First-principles data

K3H2F (P-3m1) | r2SCAN | static dielectric constant 6.5
Be2C3 (Pnnm), +2.4% axial strain in the [010] direction | PBEsol | static dielectric constant 13.6
Be4Se3O (P-43m) | PBEsol | static dielectric constant 9.8
SrInClBr2 (P21/m), +1.2% biaxial strain in the (001) plane | PBEsol | static dielectric constant 12.2
PdSrCl6 (R-3m) | PBEsol (remark: doubtful) | static dielectric constant 10.7
K3F2Br (Immm), +4.5% axial strain along [100] at fixed cross-section | PBEsol | static dielectric constant 6.9
orthorhombic yttrium orthoaluminate, -1.6% (001) biaxial strain | r2SCAN | static dielectric constant 16.5 [experiment: unstrained YAlO3 (Pnma): static permittivity = 16 (298 K)]
MgZn4Se3Te2 (Cm), +2% biaxial strain in the (001) plane, other dimensions held | r2SCAN | static dielectric constant 10.0
Ba3Ti2O7 (Fmm2), -2.25% uniaxial strain along [010] | r2SCAN | static dielectric constant 28.4
Zn2Mg2S3Te (Amm2) | r2SCAN+D3(BJ) | static dielectric constant 8.0
Ba3Se2Te (P-3m1) | PBEsol | static dielectric constant 13.6
Zn2AlBiO6 (R3) | r2SCAN | static dielectric constant 15.5
HgAgPSe4 (Pc) | r2SCAN | static dielectric constant 14.4
Al2CaSrSi2O8F2 (C2), -0.75% (010) biaxial strain | r2SCAN | static dielectric constant 8.9
Na2RbSbO4 (I-42m) | PBEsol | static dielectric constant 6.8
Al2Au2SSe3 (C2) | r2SCAN | static dielectric constant 9.7
AlIrHfCa (F-43m) | PBEsol | static dielectric constant 38.2
YAcRb2Te4 (P2/m) | r2SCAN | static dielectric constant 11.6
HfLu2MgO6 (R3) | r2SCAN | static dielectric constant 14.3
Pb2CsF5 (I4/mmm) | PBEsol | static dielectric constant 17.8
Ti2HfSiC4 (P3m1), +1.6% (0001) biaxial strain | PBEsol (remark: doubtful) | static dielectric constant 28.1
BeCsAs (P4/nmm) | PBEsol (remark: doubtful) | static dielectric constant 14.2
La2S2Se (Immm) | PBEsol | static dielectric constant 13.6
AuCs2As (Cmcm) | r2SCAN (remark: doubtful) | static dielectric constant 12.9